{"compound": "Sn5STe4", "space_group": "R-3m", "system": "-1% biaxial strain in the (10-10) plane", "method": "DFT-HSE06", "calculated band gap [eV]": 0.00}
{"compound": "intermetallic Ta7Pd6", "space_group": "R-3m", "method": "HSE12s", "calculated band gap [eV]": 0.00}
{"compound": "Sn3AsO4F3", "space_group": "P1", "system": "on the lattice of Ge3AsO4F3", "method": "HSEsol", "calculated band gap [eV]": 4.07}
{"compound": "NaHgN3O6", "space_group": "R3", "method": "rSCAN", "calculated band gap [eV]": 1.42}
{"compound": "NO3Sr2Ta", "space_group": "Immm", "system": "pressure: 4 GPa", "method": "DFT-HSE06", "calculated band gap [eV]": 1.75}
{"compound": "HfTiSSe3", "space_group": "Pm", "system": "+3% shear strain between [010] and [100]", "method": "OFR2", "calculated band gap [eV]": 0.00}
{"compound": "lanthanum cobalt germanide (LaCoGe)", "space_group": "P4/nmm", "method": "DFT-HSE06", "calculated band gap [eV]": 0.00}
{"compound": "NbPd2", "space_group": "Immm", "system": "-1.2% biaxial strain in the (001) plane", "method": "rMS-RPBEl", "calculated band gap [eV]": 0.00}
{"compound": "intermetallic V5Ir", "space_group": "Cmmm", "method": "DFT-r2SCAN", "calculated band gap [eV]": 0.00}
{"compound": "AsBa4In4P3", "space_group": "Pm", "method": "DFT-r2SCAN", "calculated band gap [eV]": 0.00}
{"compound": "barium bismuth sulfide (BaBi2S4)", "space_group": "Cmcm", "method": "DFT-HSE06", "calculated band gap [eV]": 1.51}
{"compound": "trigonal Bi2Ge2Te5", "method": "DFT-PBEsol", "calculated band gap [eV]": 0.62}
{"compound": "Cu4GeHg2S4Se4Si", "space_group": "P1", "method": "N12-SX", "calculated band gap [eV]": 1.05}
{"compound": "intermetallic RuAl5", "space_group": "P4/mmm", "method": "PBEsol+DMFT", "calculated band gap [eV]": 0.00}
{"compound": "Al2AsIn3Sb4", "space_group": "C2", "method": "DFT-HSE06", "calculated band gap [eV]": 0.95}
{"compound": "Cd3Mg2Se4Te", "space_group": "R3m", "method": "DFT-r2SCAN", "calculated band gap [eV]": 0.78}
{"compound": "Cd3MgSe3Te", "space_group": "P3m1", "system": "in the unit cell of MgZn3Se3Te", "method": "DFT-HSE06", "calculated band gap [eV]": 1.43}
{"compound": "Ag2HgSSnTe3", "space_group": "Cm", "method": "evGW@r2SCAN", "remark": "doubtful", "calculated band gap [eV]": 0.17}
{"compound": "francium sodium lithium selenide (Fr2NaLiSe2)", "space_group": "P-4m2", "method": "TASK", "calculated band gap [eV]": 4.23}
{"compound": "ordered Al1.5Ga0.5Se3", "space_group": "Cm", "system": "(001) plane strained biaxially by +3%", "method": "HSEsol", "calculated band gap [eV]": 2.97}
{"compound": "tantalum molybdenum rhenium selenide (TaMoReSe6)", "space_group": "Cm", "system": "shear strain of +1.5% between the [001] and [010] directions", "method": "HSE06+D3(BJ)", "calculated band gap [eV]": 0.99}
{"compound": "ordered Cs1.5Na1.5Sb", "space_group": "P3m1", "system": "in the unit cell of Cs3Na3Bi2", "method": "SG4", "calculated band gap [eV]": 0.21}
{"compound": "S3Sb3ScTe3", "space_group": "Pm", "method": "GW (G0W0 from r2SCAN)", "calculated band gap [eV]": 0.72}
{"compound": "trirutile copper(II) tantalate", "method": "PBE0", "remark": "doubtful", "calculated band gap [eV]": 3.71, "experiment": "CuTa2O6 (phase not stated): band gap 2.4 eV (approximate)"}